Relaxed structures from a DFT study of interstitial Si in BiSbTe3 (P2/m)

They can include metastable forms and reference structures, such as a clean host or a free molecule. Learned potentials proposed many of the starting structures, and made any amorphous part.

A periodic cell (Bi20Sb20SiTe60, charge +2), relaxed in r2SCAN+rVV10:
101
Lattice="10.0357 4.3389 -10.3972 -2.5098 13.0166 10.3928 12.5419 4.3389 10.384" pbc="T T T"
Te 11.269 6.428 -6.752
Te 7.6 4.33 -6.737
Te 6.375 6.556 -3.78
Te 9.962 8.691 -3.685
Te 10.083 4.354 -3.608
Te 13.851 6.45 -3.65
Bi 5.063 4.384 -2.09
Sb 8.786 6.56 -2.004
Bi 12.489 8.693 -1.963
Sb 8.753 10.865 -1.983
Sb 16.378 6.455 -1.9
Te 3.786 2.206 -0.086
Te 7.526 4.343 0.026
Te 3.774 6.511 -0.002
Te 7.543 8.687 -0.014
Te 15.04 8.666 0.007
Te 11.291 10.846 -0.017
Te 18.815 10.841 -0.001
Te 7.54 13.022 -0.018
Te 15.036 13.023 0.023
Te 11.257 6.543 0.066
Bi 10.03 17.367 1.696
Sb 21.242 10.822 1.872
Sb 13.802 15.07 1.929
Bi 2.532 4.362 1.977
Sb 6.288 6.524 1.99
Sb 13.815 6.496 2.044
Bi 2.51 8.668 2.033
Bi 17.531 8.659 2.03
Sb 13.814 10.801 1.985
Sb 6.306 10.861 2.012
Bi 10.029 13.029 2.003
Bi 17.545 12.99 2.031
Sb 6.276 15.197 1.971
Bi 10.011 4.329 2.089
Bi 10.01 8.705 2.082
Te 20.151 12.972 3.646
Te 12.485 17.368 3.584
Te 5.088 4.339 3.653
Te 1.196 6.469 3.733
Te 5.094 8.675 3.689
Te 12.609 8.675 3.714
Te 16.234 10.825 3.747
Te 5.133 13.021 3.705
Te 12.608 12.996 3.665
Te 8.724 15.251 3.652
Te 8.702 6.518 3.775
Te 16.256 6.499 3.783
Te 8.714 10.897 3.771
Te 16.194 15.132 3.751
Si 10.157 17.518 5.188
Te 3.824 6.452 6.62
Te 11.338 6.531 6.59
Te 3.846 10.841 6.606
Te 3.874 15.209 6.626
Te 18.886 15.194 6.624
Te 7.417 4.32 6.689
Te -0.068 8.671 6.67
Te 7.451 8.678 6.69
Te 14.996 8.721 6.679
Te 11.347 10.884 6.651
Te 7.464 13.028 6.73
Te 14.979 13.042 6.716
Te 11.34 15.269 6.741
Te 14.985 17.356 6.726
Bi 10.035 4.339 8.278
Sb 6.23 6.464 8.321
Sb 13.782 6.532 8.32
Bi 2.52 8.659 8.296
Bi 10.036 8.682 8.346
Sb -1.272 10.847 8.333
Bi 2.534 13.023 8.3
Bi 17.58 13.035 8.349
Sb 6.259 10.846 8.391
Sb 13.774 10.862 8.405
Bi 10.02 12.998 8.413
Bi 17.585 17.347 8.354
Sb 6.253 15.137 8.451
Sb 13.838 15.181 8.453
Bi 10.035 17.34 8.675
Te 12.481 4.331 10.297
Te 1.282 10.804 10.312
Te 12.539 8.668 10.356
Te 8.77 10.84 10.384
Te 5.017 13.015 10.354
Te 12.549 13.018 10.411
Te 16.323 15.186 10.393
Te 16.299 19.521 10.366
Te 8.758 15.15 10.468
Te 12.603 17.352 10.466
Sb 3.783 15.262 12.315
Sb 11.308 10.817 12.355
Bi 7.471 12.964 12.464
Sb 11.302 15.149 12.45
Bi 15.07 17.341 12.481
Te 10.085 12.962 14.082
Te 6.159 15.161 14.148
Te 10.099 17.334 14.117
Te 13.752 15.161 14.172
Te 8.828 15.177 16.986
Te 12.478 17.369 17.044

A periodic cell (Bi10Sb10SiTe30, charge +4), relaxed in r2SCAN+rVV10:
51
Lattice="-7.5259 8.6777 0.0044 5.0161 4.3389 10.3884 2.5098 8.6777 -10.3928" pbc="T T T"
Sb 1.242 10.536 -8.493
Bi -2.74 12.904 -8.341
Te -0.002 12.818 -6.861
Te 0.086 8.549 -6.679
Te 3.662 10.772 -6.641
Te -3.811 15.12 -6.605
Te -1.223 6.484 -3.789
Te -1.213 10.83 -3.77
Te -1.229 15.106 -3.805
Te 2.396 8.633 -3.724
Te 2.416 12.942 -3.721
Te -5.091 13.012 -3.674
Bi -2.443 8.64 -2.051
Sb -6.164 10.712 -2.068
Sb 1.263 10.85 -2.057
Bi -2.561 17.235 -2.056
Sb 1.244 6.473 -2.047
Bi -2.486 12.988 -2.014
Bi 5.017 13.014 -2.008
Sb 1.203 15.127 -2.044
Te 3.755 15.111 -0.074
Te -0.031 17.317 -0.081
Te -3.726 6.368 0.027
Te 3.719 6.473 0.024
Te -3.8 10.828 0.028
Te 3.776 10.805 0.003
Te 0.002 12.994 0.016
Te 0.057 21.602 -0.008
Te -0.086 4.28 0.085
Te 0.035 8.739 0.07
Si -1.876 5.407 1.453
Sb 6.325 10.814 1.994
Sb -1.187 11.051 2.01
Bi 2.513 13.005 2.027
Sb -1.257 15.183 1.99
Bi 2.517 4.293 2.091
Bi -5.028 8.675 2.113
Bi 2.733 8.772 2.064
Sb -0.646 7.387 2.454
Te 5.212 8.665 3.745
Te -2.412 13.059 3.732
Te 1.231 10.862 3.774
Te 1.15 15.111 3.791
Te -2.465 8.934 3.927
Te 1.574 6.54 4.073
Te 3.805 6.399 6.547
Te -0.111 8.595 6.637
Te -3.775 10.759 6.575
Te -0.04 13.001 6.663
Bi 2.508 8.567 8.222
Sb -1.395 10.687 8.246

A periodic cell (Bi10Sb10SiTe30, charge +4), relaxed in r2SCAN+rVV10:
51
Lattice="-7.5259 8.6777 0.0044 5.0161 4.3389 10.3884 2.5098 8.6777 -10.3928" pbc="T T T"
Sb 1.216 10.794 -8.411
Bi -2.55 13.076 -8.244
Te 0.095 8.65 -6.679
Te 0.077 12.903 -6.619
Te 3.617 10.893 -6.516
Te -3.959 15.124 -6.485
Te -1.145 6.411 -3.92
Te -1.17 10.91 -3.885
Te -1.199 15.219 -3.759
Te 2.433 8.69 -3.676
Te -5.064 12.984 -3.702
Te 2.409 13.055 -3.673
Bi -2.457 8.621 -2.454
Sb 1.308 6.413 -2.067
Sb -6.307 10.716 -2.068
Sb 1.237 10.884 -2.072
Bi -2.435 13.025 -2.066
Bi 4.948 12.987 -1.978
Sb 1.251 15.278 -1.995
Bi -2.517 17.332 -1.982
Te 0.045 4.272 0.034
Te 3.727 6.458 0.008
Te -3.721 6.641 0.023
Te -0.088 8.646 -0.02
Te -3.734 10.717 0.014
Te 3.705 10.834 0.027
Te 7.482 13.018 0.008
Te 0.033 13.068 0.03
Te 3.777 15.255 0.011
Te 0.037 17.412 -0.005
Si -2.451 8.694 0.904
Sb 6.195 10.832 1.985
Bi 2.586 13.113 2.021
Sb -1.214 15.298 1.953
Bi 2.554 4.289 2.115
Sb -1.08 6.103 2.077
Bi 2.489 8.666 2.079
Sb -0.983 11.277 2.125
Bi -5.422 8.652 2.262
Te -2.453 8.667 3.452
Te 5.068 8.659 3.685
Te 1.27 6.425 3.822
Te 1.316 10.925 3.827
Te -2.368 13.164 3.755
Te 1.211 15.228 3.757
Te 3.79 6.475 6.643
Te -3.758 10.818 6.621
Te -0.149 13.015 6.567
Te -0.1 8.689 6.664
Bi 2.597 8.675 8.315
Sb -1.363 10.829 8.298

A periodic cell (Bi20Sb20SiTe60), relaxed in r2SCAN+rVV10 with forces of up to 0.12 eV/Å left:
101
Lattice="10.0357 4.3389 -10.3972 -2.5098 13.0166 10.3928 12.5419 4.3389 10.384" pbc="T T T"
Te 7.604 4.415 -6.699
Te 11.197 6.504 -6.635
Si 9.121 5.856 -4.577
Te 13.843 6.497 -3.781
Te 6.26 6.609 -3.732
Te 9.938 8.897 -3.662
Sb 8.765 6.742 -2.075
Bi 5.038 4.365 -2.006
Sb 16.285 6.525 -2.02
Bi 12.584 8.698 -2.033
Sb 8.752 10.999 -1.95
Te 3.772 2.195 -0.015
Te 7.55 4.37 -0.014
Te 3.764 6.529 0.021
Te 11.266 6.516 -0.049
Te 15.046 8.683 -0.016
Te 11.314 10.818 -0.044
Te 15.032 12.996 0.02
Te 7.471 13.088 0.018
Te 7.472 8.813 0.105
Sb 21.33 10.873 1.929
Bi 10.039 12.988 1.938
Bi 10.024 4.348 2.015
Bi 2.533 4.366 2.029
Sb 6.299 6.53 2.009
Sb 13.781 6.519 1.981
Bi 2.506 8.708 2.041
Bi 10.032 8.684 2.046
Bi 17.516 8.692 2.027
Sb 6.308 10.807 2.002
Sb 13.806 10.861 1.998
Bi 17.535 13.03 2.034
Sb 6.252 15.152 1.987
Sb 13.796 15.18 2.041
Bi 10.057 17.345 1.988
Te 8.755 15.114 3.616
Te 5.095 4.36 3.687
Te 1.199 6.537 3.749
Te 5.087 8.685 3.713
Te 12.606 8.682 3.698
Te 8.738 10.868 3.748
Te 12.582 13.016 3.689
Te 20.141 13.037 3.662
Te 5.059 13.128 3.748
Te 12.603 17.374 3.679
Te 8.721 6.521 3.762
Te 16.197 6.557 3.76
Te 16.218 10.871 3.757
Te 16.228 15.199 3.773
Te 7.772 16.665 6.513
Te 3.835 6.516 6.615
Te 11.358 6.522 6.628
Te 11.369 10.85 6.632
Te 3.834 10.855 6.624
Te 7.453 4.349 6.69
Te -0.069 8.716 6.702
Te 7.466 8.674 6.693
Te 14.996 8.701 6.699
Te 15.002 13.044 6.706
Te 3.837 15.217 6.66
Te 11.409 15.168 6.663
Te 18.866 15.234 6.658
Te 14.97 17.364 6.681
Te 7.432 12.942 6.759
Bi 2.515 13.034 8.341
Bi 17.539 17.408 8.339
Bi 10.044 4.363 8.357
Sb 6.257 6.519 8.391
Sb 13.781 6.529 8.392
Bi 2.533 8.685 8.351
Bi 10.059 8.689 8.363
Sb 6.259 10.807 8.401
Sb -1.278 10.9 8.401
Sb 13.799 10.859 8.387
Bi 10.063 13.006 8.374
Bi 17.527 13.119 8.433
Sb 13.801 15.195 8.403
Bi 10.114 17.345 8.4
Sb 6.214 15.088 8.497
Te 12.54 4.372 10.362
Te 8.76 6.527 10.386
Te 12.558 8.707 10.371
Te 8.774 10.85 10.397
Te 1.258 10.86 10.372
Te 4.989 12.983 10.42
Te 12.554 13.037 10.395
Te 8.781 15.18 10.407
Te 16.305 15.252 10.421
Te 12.559 17.374 10.397
Te 16.262 19.56 10.376
Sb 3.797 15.226 12.346
Sb 11.306 10.867 12.383
Bi 7.512 13.021 12.433
Sb 11.309 15.201 12.385
Bi 15.064 17.409 12.484
Te 10.101 13.035 14.083
Te 6.199 15.211 14.136
Te 10.098 17.372 14.077
Te 13.734 15.212 14.155
Te 8.84 15.213 17.015
Te 12.472 17.37 17.076

A periodic cell (Bi20Sb20SiTe60), relaxed in r2SCAN+rVV10:
101
Lattice="10.0357 4.3389 -10.3972 -2.5098 13.0166 10.3928 12.5419 4.3389 10.384" pbc="T T T"
Te 7.603 4.307 -6.695
Te 11.252 6.507 -6.656
Te 6.366 6.553 -3.789
Te 10.007 4.351 -3.713
Te 13.852 6.588 -3.741
Te 10.016 8.736 -3.706
Bi 5.033 4.378 -2.102
Sb 8.793 6.54 -2.021
Sb 16.276 6.534 -2.029
Bi 12.573 8.735 -2.037
Sb 8.791 10.867 -1.979
Te 7.556 4.403 -0.117
Te 3.755 2.189 -0.048
Te 3.769 6.507 -0.035
Te 11.291 6.541 -0.028
Te 7.549 8.69 -0.045
Te 15.072 8.677 0.048
Te 11.296 10.838 -0.016
Te 18.796 10.806 0.041
Te 7.537 13.034 -0.012
Te 15.029 12.974 0.03
Bi 10.05 4.308 1.932
Bi 2.44 8.673 1.948
Bi 10.033 13.005 1.902
Sb 6.212 15.201 1.943
Bi 2.507 4.366 2.022
Sb 6.299 6.539 1.985
Sb 13.812 6.481 1.98
Bi 10.027 8.675 2.036
Sb 6.311 10.84 2.01
Sb 13.864 10.785 2.026
Sb 21.338 10.842 1.998
Bi 17.579 13.057 1.993
Sb 13.863 15.229 1.956
Bi 10.05 17.408 1.966
Bi 17.535 8.673 2.081
Te 12.685 17.488 3.529
Te 5.11 4.345 3.629
Te 5.072 8.666 3.643
Te 1.185 6.516 3.727
Te 8.721 6.474 3.706
Te 12.604 8.619 3.677
Te 8.726 10.853 3.732
Te 5.077 13.002 3.656
Te 12.508 13.038 3.726
Te 20.146 13.006 3.684
Te 8.785 15.138 3.747
Te 16.227 15.2 3.738
Te 16.21 6.46 3.759
Te 16.221 10.827 3.763
Si 10.565 13.923 5.489
Te 11.813 15.921 6.448
Te 3.85 6.54 6.633
Te 11.322 6.504 6.645
Te 11.364 10.675 6.648
Te 3.816 10.835 6.637
Te 3.836 15.215 6.603
Te 18.884 15.226 6.631
Te 7.456 4.357 6.699
Te -0.058 8.706 6.699
Te 7.458 8.662 6.727
Te 14.964 8.689 6.69
Te 7.271 12.932 6.693
Te 14.979 13.031 6.715
Te 15.079 17.385 6.745
Bi 9.937 12.945 8.023
Bi 2.515 13.048 8.319
Bi 17.588 13.039 8.333
Bi 10.045 4.334 8.359
Sb 6.26 6.517 8.405
Sb 13.771 6.52 8.367
Bi 10.021 8.623 8.44
Bi 2.506 8.679 8.361
Sb 6.192 10.778 8.425
Sb -1.249 10.869 8.393
Sb 13.792 10.856 8.429
Sb 6.248 15.228 8.4
Bi 10.021 17.416 8.418
Bi 17.619 17.403 8.362
Sb 13.902 15.208 8.493
Te 12.493 13.01 10.342
Te 8.792 15.149 10.325
Te 12.535 4.343 10.382
Te 12.538 8.662 10.395
Te 8.762 10.829 10.409
Te 1.267 10.866 10.366
Te 5.012 13.013 10.364
Te 16.339 15.195 10.383
Te 12.552 17.358 10.383
Te 16.313 19.54 10.431
Sb 3.807 15.238 12.247
Sb 11.294 15.174 12.345
Sb 11.284 10.838 12.366
Bi 7.532 13.013 12.398
Bi 15.022 17.341 12.415
Te 10.068 17.315 14.041
Te 10.094 13.005 14.056
Te 6.195 15.199 14.062
Te 13.707 15.153 14.11
Te 8.861 15.211 17.017
Te 12.469 17.374 17.067

A periodic cell (Bi10Sb10SiTe30, charge +3, atomic moments summing to 0.6 μB), relaxed in r2SCAN+rVV10 with forces of up to 0.10 eV/Å left:
51
Lattice="-7.5259 8.6777 0.0044 5.0161 4.3389 10.3884 2.5098 8.6777 -10.3928" pbc="T T T"
Te 2.463 8.73 -10.325
Sb 1.218 10.87 -8.329
Bi -2.505 13.063 -8.309
Te 0.063 8.681 -6.672
Te 3.698 10.867 -6.616
Te 0.099 13.051 -6.642
Te -3.814 15.21 -6.59
Te -1.159 6.49 -3.786
Te -1.189 10.811 -3.784
Te -1.221 15.171 -3.778
Te 2.483 8.705 -3.724
Te -5.127 12.997 -3.691
Te 2.416 13.04 -3.689
Bi -2.502 12.944 -2.09
Sb 1.322 6.519 -2.048
Bi -2.37 8.611 -2.035
Sb 1.287 10.815 -2.017
Bi 4.97 13.053 -1.987
Sb 1.147 15.09 -1.996
Bi -2.474 17.327 -2.005
Sb -6.437 10.958 -1.919
Te 0.007 4.34 -0.052
Te 0.015 13.034 -0.051
Te -3.728 6.522 0.048
Te 0.047 8.636 -0.04
Te -3.774 10.82 -0.026
Te 3.768 10.843 0.009
Te -3.721 15.174 -0.007
Te 3.749 15.202 0.021
Te -0.009 17.319 0.079
Sb -1.257 10.784 1.709
Bi 2.591 8.576 1.948
Bi 2.449 4.284 1.983
Bi -5.12 8.702 2.041
Sb 6.259 10.86 2.048
Bi 2.518 13.091 1.992
Sb -1.142 15.241 2.041
Sb -1.206 6.57 2.166
Te -2.388 12.857 3.637
Te 5.118 8.636 3.701
Te -2.433 8.756 3.668
Te 1.152 10.818 3.656
Te 1.259 6.486 3.775
Te 1.239 15.199 3.807
Si -1.063 10.981 5.255
Te 3.779 6.526 6.646
Te -3.612 10.888 6.729
Te -0.131 8.834 6.762
Te -0.078 12.923 6.81
Bi 2.529 8.733 8.349
Sb -1.267 10.908 8.743

A periodic cell (Bi10Sb10SiTe30, charge +2), relaxed in r2SCAN+rVV10:
51
Lattice="-7.5259 8.6777 0.0044 5.0161 4.3389 10.3884 2.5098 8.6777 -10.3928" pbc="T T T"
Sb 1.186 10.876 -8.442
Bi -2.568 13.062 -8.28
Te 0.086 8.699 -6.704
Te 0.09 13.017 -6.718
Te -3.79 15.26 -6.579
Te -1.22 6.433 -3.821
Te -1.172 10.839 -3.798
Te -1.211 15.223 -3.771
Te 2.401 8.688 -3.703
Te -5.103 12.998 -3.695
Te 2.552 13.061 -3.603
Sb 1.227 6.463 -2.052
Bi -2.437 8.633 -2.119
Bi -2.455 12.999 -2.078
Bi -2.551 17.359 -2.057
Sb -6.2 10.813 -1.961
Sb 1.246 10.815 -1.977
Sb 1.194 15.215 -1.98
Bi 5.033 13.067 -1.714
Te -0.083 4.344 -0.07
Te -3.707 10.781 -0.076
Te -3.755 15.212 -0.059
Te -3.76 6.505 -0.005
Te 0.024 8.704 -0.029
Te 3.76 10.824 0.044
Te 0.002 13.015 -0.007
Te -0.024 17.329 0.03
Te -7.437 8.673 0.056
Te 3.715 15.249 0.064
Bi 2.494 4.284 1.693
Sb -1.302 6.478 1.941
Sb -1.186 10.799 1.958
Sb 6.304 10.897 2.029
Sb -1.236 15.238 1.959
Bi -4.955 8.721 2.11
Bi 2.55 8.668 2.051
Bi 2.459 13.031 2.068
Te 1.212 6.38 3.649
Te -2.56 12.969 3.59
Te 1.183 2.245 3.697
Te -2.362 8.642 3.697
Te 5.135 8.675 3.685
Te 1.215 10.806 3.759
Te 1.176 15.194 3.783
Si 2.549 4.333 5.18
Te 3.842 6.433 6.682
Te -0.145 8.709 6.678
Te -3.714 10.969 6.739
Te -0.083 13.007 6.705
Bi 2.442 8.635 8.276
Sb -1.196 10.877 8.44

A periodic cell (Bi10Sb10SiTe30, charge +4), relaxed in HSE06:
51
Lattice="-7.5259 8.6777 0.0044 5.0161 4.3389 10.3884 2.5098 8.6777 -10.3928" pbc="T T T"
Sb 0.992 10.752 -8.561
Bi -2.55 13.124 -8.22
Te 0.118 12.938 -6.756
Te 0.018 8.69 -6.719
Te -3.86 15.26 -6.625
Te -1.178 6.52 -3.788
Te -1.191 10.846 -3.753
Te -1.268 15.17 -3.767
Te 2.39 8.679 -3.683
Te -5.108 13.003 -3.722
Te 2.379 13.067 -3.661
Te -1.17 19.517 -3.401
Sb 1.253 6.46 -2.113
Sb -6.243 10.743 -2.098
Sb 1.115 15.166 -2.121
Bi -2.366 8.697 -2.016
Sb 1.237 10.844 -1.971
Bi -2.521 12.954 -2.045
Bi -2.669 17.21 -1.95
Bi 4.879 13.159 -1.929
Te -3.733 6.496 0.015
Te 0.025 8.675 0.003
Te -3.77 10.822 -0.043
Te 3.755 10.861 -0.014
Te -0.009 13.032 -0.014
Te -3.744 15.176 0.01
Te 3.742 15.238 0.034
Te -0.015 4.333 0.054
Te -0.024 17.374 0.077
Sb -1.152 10.81 1.78
Bi 2.541 4.354 1.92
Sb -1.053 6.235 1.877
Bi -5.093 8.612 1.868
Sb -1.104 15.466 1.876
Bi 2.558 8.71 2.047
Sb 6.236 10.927 2.007
Bi 2.408 13.007 2.06
Te 1.248 6.457 3.678
Te 5.148 8.741 3.669
Te -2.504 8.815 3.696
Te 1.159 10.833 3.697
Te -2.487 12.864 3.706
Te 1.378 2.185 3.76
Te 1.192 15.224 3.763
Si -3.723 10.834 4.511
Te 3.793 6.494 6.63
Te -0.053 8.715 6.698
Te -0.021 12.998 6.687
Bi 2.56 8.665 8.255
Sb -0.945 10.881 8.447
Te 5.008 4.344 10.366

A periodic cell (Bi10Sb10SiTe30, charge +3, net moment 1 μB), relaxed in HSE06:
51
Lattice="-7.5259 8.6777 0.0044 5.0161 4.3389 10.3884 2.5098 8.6777 -10.3928" pbc="T T T"
Sb 1.054 10.801 -8.547
Bi -2.536 13.116 -8.232
Te 0.046 8.702 -6.731
Te 0.121 12.983 -6.746
Te -3.845 15.254 -6.629
Te -1.177 6.508 -3.797
Te -1.191 10.837 -3.758
Te -1.25 15.175 -3.759
Te 2.395 8.676 -3.674
Te -5.109 13.012 -3.713
Te 2.381 13.056 -3.655
Te -1.19 19.542 -3.405
Sb 1.239 6.452 -2.091
Bi -2.517 12.955 -2.052
Sb 1.142 15.165 -2.098
Bi -2.401 8.683 -2.04
Sb -6.274 10.808 -2.027
Sb 1.236 10.84 -1.97
Bi -2.651 17.209 -1.953
Bi 4.901 13.173 -1.915
Te -0.017 4.32 -0.011
Te -3.725 6.478 0.004
Te 0.021 8.671 0
Te -3.76 10.817 -0.046
Te 3.757 10.863 -0.007
Te -0.005 13.031 -0.012
Te -3.749 15.172 0.004
Te 3.752 15.251 0.027
Te -0.031 17.35 0.079
Sb -1.161 10.811 1.796
Bi 2.5 4.338 1.91
Bi -5.077 8.604 1.88
Sb -1.118 15.44 1.901
Sb -1.086 6.322 1.958
Bi 2.538 8.71 2.028
Sb 6.245 10.928 2.002
Bi 2.433 13.013 2.048
Te -2.486 8.727 3.638
Te 1.339 2.165 3.73
Te 1.247 6.465 3.689
Te 5.144 8.738 3.658
Te 1.17 10.838 3.693
Te -2.498 12.869 3.673
Te 1.199 15.222 3.764
Si -3.715 10.804 4.496
Te 3.811 6.484 6.638
Te -0.067 8.705 6.702
Te -0.045 12.999 6.712
Bi 2.567 8.662 8.257
Sb -0.967 10.875 8.44
Te 4.987 4.359 10.366

A periodic cell (Bi10Sb10SiTe30, charge +2), relaxed in HSE06:
51
Lattice="-7.5259 8.6777 0.0044 5.0161 4.3389 10.3884 2.5098 8.6777 -10.3928" pbc="T T T"
Sb 1.207 10.817 -8.457
Bi -2.449 13.062 -8.292
Te 3.718 10.71 -6.761
Te 0.091 8.688 -6.744
Te 0.149 12.977 -6.721
Te -3.825 15.269 -6.708
Si -2.463 17.35 -5.21
Te -1.164 6.497 -3.764
Te -1.198 10.878 -3.742
Te -5.131 13.017 -3.672
Te 2.367 13.048 -3.686
Te -1.178 19.442 -3.691
Te 2.562 8.721 -3.591
Te -1.199 15.317 -3.642
Bi -2.452 8.659 -2.062
Bi 4.956 12.973 -2.106
Sb 1.245 6.47 -1.972
Sb -6.296 10.791 -2.043
Sb 1.195 10.872 -1.98
Bi -2.552 13.019 -2.048
Sb 1.317 15.215 -1.951
Bi -2.491 17.401 -1.711
Te -3.72 6.446 -0.077
Te -3.752 10.875 -0.056
Te 7.446 13.016 -0.072
Te 0.026 4.379 -0.027
Te 3.757 6.482 0.042
Te 0.001 8.677 -0.006
Te -0.027 12.976 0.032
Te 3.766 15.182 -0.01
Te 0.085 17.353 0.049
Te 3.726 10.905 0.065
Bi -5.033 8.627 1.699
Sb 6.203 10.886 1.944
Bi 2.55 4.329 2.043
Sb -1.19 6.458 1.955
Sb -1.234 10.913 1.954
Sb -1.225 15.242 2.027
Bi 2.455 8.694 2.053
Bi 2.442 13.066 2.09
Te -2.571 8.632 3.58
Te 1.199 6.472 3.728
Te 5.106 8.703 3.657
Te -2.389 13.024 3.664
Te 1.168 10.861 3.753
Te 1.213 15.258 3.776
Te 3.807 6.435 6.6
Te -0.084 8.66 6.732
Te -0.087 12.995 6.719
Bi 2.585 8.63 8.289
Sb -1.185 10.806 8.43

A periodic cell (Bi10Sb10SiTe30, charge +1, net moment 1 μB), relaxed in HSE06:
51
Lattice="-7.5259 8.6777 0.0044 5.0161 4.3389 10.3884 2.5098 8.6777 -10.3928" pbc="T T T"
Sb 1.253 10.781 -8.615
Bi -2.554 13.005 -8.296
Te 0.126 8.78 -6.711
Te 3.64 10.828 -6.706
Te 0.103 12.903 -6.74
Te -3.794 15.186 -6.589
Si 1.242 10.833 -5.137
Te -1.213 6.499 -3.674
Te -1.218 15.183 -3.68
Te -1.13 10.862 -3.566
Te 2.39 12.904 -3.566
Te -5.103 13.032 -3.6
Te 2.411 8.787 -3.531
Sb 1.192 6.441 -1.958
Bi 5.052 12.978 -1.994
Bi -2.45 17.363 -1.965
Bi -2.506 8.628 -1.915
Sb -6.272 10.813 -1.947
Bi -2.526 13.05 -1.918
Sb 1.172 15.261 -1.938
Sb 1.263 10.91 -1.663
Te 0.011 4.368 0.006
Te -3.757 6.497 0.043
Te 3.732 15.175 0.017
Te 0.02 21.654 0.004
Te 3.763 6.517 0.078
Te -0.008 8.646 0.117
Te -3.761 10.847 0.063
Te 3.798 10.854 0.098
Te -0.013 13.056 0.115
Te 0.004 17.35 0.058
Bi 2.509 4.385 2.043
Bi -4.998 8.647 2.048
Sb 6.364 10.76 2.041
Sb -1.19 6.573 2.071
Bi 2.516 8.718 2.107
Sb -1.253 10.879 2.069
Bi 2.475 13.054 2.111
Sb -1.263 15.185 2.071
Te -2.418 8.661 3.723
Te 5.144 8.705 3.724
Te -2.438 13.013 3.739
Te 1.216 6.517 3.795
Te 1.208 10.871 3.805
Te 1.183 15.2 3.805
Te 3.81 6.483 6.705
Te -3.687 10.831 6.709
Te -0.12 8.649 6.781
Te -0.066 13.018 6.775
Bi 2.504 8.637 8.408
Sb -1.243 10.844 8.434

A periodic cell (Bi10Sb10SiTe30), relaxed in HSE06:
51
Lattice="-7.5259 8.6777 0.0044 5.0161 4.3389 10.3884 2.5098 8.6777 -10.3928" pbc="T T T"
Bi -2.423 12.962 -8.421
Sb 1.181 10.599 -7.957
Te 0.12 12.945 -6.665
Te -3.819 14.961 -6.669
Te -0.157 8.508 -6.649
Si 3.159 9.862 -6.374
Te 2.564 8.927 -4.059
Te -1.196 15.157 -3.759
Te -1.269 6.471 -3.733
Te -1.225 10.868 -3.741
Te -5.164 12.972 -3.687
Te 2.324 13.178 -3.568
Bi -2.42 17.383 -2.239
Sb -6.304 10.751 -2.083
Sb 1.13 6.287 -1.964
Bi -2.506 8.685 -2.011
Sb 1.165 10.998 -2.045
Bi -2.567 13.005 -2.001
Bi 5.095 13.026 -1.982
Sb 1.247 15.249 -1.914
Te 0.064 4.434 -0.102
Te 3.818 10.891 -0.094
Te -0.043 12.907 -0.103
Te 3.739 15.142 -0.072
Te -3.723 15.298 -0.12
Te -3.629 6.48 0.03
Te -0.026 8.653 0.032
Te -3.798 10.83 0.013
Te -0.014 17.474 -0.01
Bi 2.632 4.523 1.89
Sb -1.242 6.573 1.921
Sb -1.309 10.795 1.889
Sb 6.259 10.761 1.851
Bi 2.434 12.962 1.943
Bi 2.477 8.776 1.963
Sb -1.21 15.241 2.004
Bi -5.18 8.555 2.265
Te -2.313 13.091 3.545
Te 1.313 6.662 3.634
Te 5.115 8.633 3.605
Te -2.461 8.667 3.668
Te 1.164 10.855 3.691
Te 1.233 15.165 3.666
Te 1.774 3.319 4.46
Te 3.831 6.504 6.601
Te -0.1 8.62 6.728
Te -3.436 10.912 6.728
Te -0.048 13.024 6.712
Bi 2.441 8.635 8.322
Sb -1.215 10.853 8.561
Te -2.481 12.988 10.347

A periodic cell (Bi10Sb10SiTe30, charge +4), relaxed in DD-RSH-CAM:
51
Lattice="-7.5259 8.6777 0.0044 5.0161 4.3389 10.3884 2.5098 8.6777 -10.3928" pbc="T T T"
Sb 1.004 10.759 -8.56
Bi -2.547 13.118 -8.206
Te 0.028 8.692 -6.7
Te 0.126 12.942 -6.734
Te -3.857 15.262 -6.599
Te -1.185 6.519 -3.816
Te -1.197 10.848 -3.781
Te -1.281 15.172 -3.797
Te 2.389 8.685 -3.703
Te -5.11 13.004 -3.746
Te 2.373 13.067 -3.684
Te -1.162 19.52 -3.389
Sb 1.247 6.463 -2.117
Sb -6.243 10.749 -2.105
Bi -2.522 12.956 -2.06
Sb 1.114 15.173 -2.126
Bi -2.375 8.695 -2.031
Sb 1.237 10.847 -1.981
Bi -2.667 17.208 -1.957
Bi 4.874 13.167 -1.93
Te -0.009 4.322 0.046
Te -3.718 6.488 0.026
Te 0.032 8.668 0.003
Te -3.773 10.821 -0.043
Te 3.754 10.861 -0.011
Te -0.008 13.036 -0.014
Te -3.747 15.171 0.016
Te 3.718 15.25 0.027
Te -0.016 17.385 0.072
Sb -1.154 10.812 1.788
Bi 2.537 4.352 1.932
Sb -1.055 6.249 1.88
Bi -5.085 8.612 1.883
Sb -1.106 15.451 1.875
Sb 6.237 10.92 2.013
Bi 2.555 8.709 2.062
Bi 2.418 13.01 2.07
Te 1.253 6.459 3.708
Te 5.149 8.728 3.69
Te -2.49 8.797 3.71
Te 1.16 10.834 3.722
Te -2.469 12.873 3.72
Te 1.355 2.182 3.776
Te 1.192 15.216 3.79
Si -3.721 10.831 4.508
Te 3.787 6.488 6.601
Te -0.059 8.717 6.675
Te -0.016 13.001 6.664
Bi 2.557 8.661 8.244
Sb -0.947 10.882 8.448
Te 5.005 4.342 10.365
